At the hybrid DFT (HSE06) level, Ga2ScN3 (space group P3m1) shows a calculated band gap of 3.22 eV. At the GW (G0W0@PBE) level, NaMgAs (space group No. 129) (+2.4% biaxial strain parallel to (001)) shows a calculated band gap of 1.50 eV.